Simulation summary

At the DFT (r2SCAN) level, the oxygen–phosphorus complex (O_i–P_Ge) in zinc blende SiGe (an ordered alloy, charge +1, Cs symmetry, atom: the defect's P, with 4 Si and 1 O as neighbours) shows a highest local vibrational mode (LVM) frequency with only this atom allowed to move of 371 cm^-1, an Einstein wavenumber along the intermediate principal axis (all other atoms fixed) of 328 cm^-1 and an Einstein wavenumber along the softest principal axis (all other atoms fixed) of 312 cm^-1. According to DFT (r2SCAN), the manganese–fluorine complex (Mn_Ga–F_N) in GaN (charge +1, Cs symmetry, atom: the defect's F, with 3 Ga and 1 Mn as neighbours) has a highest local vibrational mode (LVM) frequency with only this atom allowed to move of 261 cm^-1, an Einstein wavenumber along the intermediate principal axis (all other atoms fixed) of 255 cm^-1 and an Einstein wavenumber along the softest principal axis (all other atoms fixed) of 237 cm^-1. At the PBEsol at r²SCAN's lattice level, As on Si's site next to S on Si's site in diamond cubic Si (space group Fd-3m) (charge +1, C3v symmetry, atom: the defect's S, with 3 Si as neighbours) shows an ω_E (stiffest axis, all other atoms clamped, 64-site cell, 1 k-point) of 308 cm^-1. At the DFT (r2SCAN) level, C on O's site next to C on O's site in HfO2 (space group Pca21) (charge +2, at a 4-fold site of O, C1 symmetry, atom: one of the defect's two C, with 1 C and 3 Hf as neighbours) shows a highest local vibrational mode (LVM) frequency with only this atom allowed to move of 1331 cm^-1, an Einstein wavenumber along the intermediate principal axis (all other atoms fixed) of 565 cm^-1 and an Einstein wavenumber along the softest principal axis (all other atoms fixed) of 331 cm^-1. According to DFT (r2SCAN), the vacancy–aluminum complex (V_O–Al_La) in hexagonal La2O3 (space group P-3m1) (charge 0, at a 4-fold site of O, C1 but nearly Cs symmetry, atom: the defect's Al, with 3 O as neighbours) has a highest local vibrational mode (LVM) frequency with only this atom allowed to move of 409 cm^-1, an Einstein wavenumber along the intermediate principal axis (all other atoms fixed) of 375 cm^-1 and an Einstein wavenumber along the softest principal axis (all other atoms fixed) of 339 cm^-1. At the DFT (r2SCAN) level, B on Mg's site next to B on Mg's site in MgO (space group Fm-3m) (charge -1, C2v symmetry, atom: the other of the defect's two B, with 2 O, 1 B and 1 Mg as neighbours) shows a highest local vibrational mode (LVM) frequency with only this atom allowed to move of 1127 cm^-1, an Einstein wavenumber along the intermediate principal axis (all other atoms fixed) of 752 cm^-1 and an Einstein wavenumber along the softest principal axis (all other atoms fixed) of 511 cm^-1. At the DFT (r2SCAN) level, a lithium atom occupying a gallium lattice site (Li_Ga) in β-Ga2O3 (charge +1, at a 4-fold site of Ga, Cs symmetry, atom: the defect's Li, with 4 O as neighbours) (remark: the ground state's spin is unsure) shows a highest local vibrational mode (LVM) frequency with only this atom allowed to move of 556 cm^-1, an Einstein wavenumber along the intermediate principal axis (all other atoms fixed) of 505 cm^-1 and an Einstein wavenumber along the softest principal axis (all other atoms fixed) of 434 cm^-1. At the RPBE at r²SCAN's lattice level, the vacancy–silicon complex (V_O–Si_Zr) in monoclinic ZrO2 (space group P21/c) (charge -1, at a 3-fold site of O, C1 symmetry, atom: the defect's Si, with 2 O and 1 Zr as neighbours) shows a highest local vibrational mode (LVM) frequency with only this atom allowed to move of 458 cm^-1. According to DFT (r2SCAN), the yttrium–nitrogen complex (Y_Hf–N_O) in HfZrO4 (space group Pc) (polar orthorhombic phase, Hf and Zr in alternate (001) planes, charge 0, at a 3-fold site of O, C1 symmetry, atom: the defect's N, with 1 O, 2 Zr, 1 Y and 1 Hf as neighbours) has a highest local vibrational mode (LVM) frequency with only this atom allowed to move of 701 cm^-1, an Einstein wavenumber along the intermediate principal axis (all other atoms fixed) of 506 cm^-1 and an Einstein wavenumber along the softest principal axis (all other atoms fixed) of 417 cm^-1. At the PBEsol at r²SCAN's lattice level, a chlorine atom occupying an arsenic lattice site (Cl_As) in GaAs (charge 0, C2v symmetry, atom: the defect's Cl, with 4 Ga as neighbours) shows an ω_E (stiffest axis, all other atoms clamped, 64-site cell, 1 k-point) of 202 cm^-1. At the DFT (r2SCAN) level, a lithium interstitial defect (Li_i) in α-quartz SiO2 (charge +1, C2 symmetry, atom: the defect's Li, with 4 O and 2 Si as neighbours) shows a highest local vibrational mode (LVM) frequency with only this atom allowed to move of 606 cm^-1, an Einstein wavenumber along the intermediate principal axis (all other atoms fixed) of 364 cm^-1 and an Einstein wavenumber along the softest principal axis (all other atoms fixed) of 300 cm^-1. According to DFT (r2SCAN), the silicon–copper complex (Si_Zn–Cu_Zn) in ZnO (charge +2, C1 symmetry, atom: the defect's Si, with 4 O as neighbours) has a highest local vibrational mode (LVM) frequency with only this atom allowed to move of 646 cm^-1, an Einstein wavenumber along the intermediate principal axis (all other atoms fixed) of 606 cm^-1 and an Einstein wavenumber along the softest principal axis (all other atoms fixed) of 601 cm^-1.